Calculated properties

| compound | space group | theory | remark | calculated band gap [eV] | experiment |
|---|---|---|---|---|---|
| Zn4Sb2O9 | P-3c1 | HSE06 | - | 3.1 | - |
| ErZnAl | P6_3mc | r2SCAN | 4f levels left out | 0.0 | - |
| Mg6SbPN2 | Fm-3m | HSE06 | - | 2.0 | - |
| MgNiTi3SnO10 | P2/m | HSE06 | - | 3.5 | - |
| Ca2Sc2O5 | Cmcm | PBE0 | - | 5.7 | - |
| BaAg16In16Se16S15 | P2 | HSEsol | - | 0.2 | - |
| PdBi3 | P-3m1 | r2SCAN | - | 0.0 | - |
| post-aragonite SrCO3 | Pmmn | HSE06 | - | 6.6 | - |
| Cu3MoAsSe3 | Pma2 | DD-r²SCANH with spin-orbit coupling | - | 1.3 | - |
| Ag2HgSnTeS3 | Cm | G0W0 with spin-orbit coupling | - | 0.6 | - |
| InSn2(PO4)2F5 | P2_1/c | r2SCAN | - | 3.8 | - |
| BaTi4O9 | Pmmn | HSE06 | - | 4.4 | band gap = 3.7 eV |
| SiTeS | P2_1/c | HSE06+D3 | - | 2.5 | - |
| PbBi3Ge5O14(AsO4) | P1 | HSE06 | - | 3.2 | - |
| BaPbZr2S6 | P21/m | r²SCAN+rVV10 | - | 1.2 | - |
| InGeAsO6 | P312 | evGW0 | - | 4.8 | - |
| Pr2Y3Pt2Bi | I-42m | r2SCAN | 4f levels left out | 0.0 | - |
| Na7O3(OH) | R3m | HSE06 | - | 3.1 | - |
| WTeF4 | I4mm | DD-RSH-CAM with spin-orbit coupling | - | 4.4 | - |
| TlSc3S5 | Pnma | HSE06 | - | 2.2 | - |
| La2O2(O2) | P21/c | r2SCAN | - | 4.1 | - |
| Nb4O9(O2) | P1 | HSE06 | - | 3.2 | - |
| LiB6C | Amm2 | DD-r²SCANH | - | 2.2 | - |
| Ba3Si2O7 | R-3c | HSE06 | - | 3.7 | - |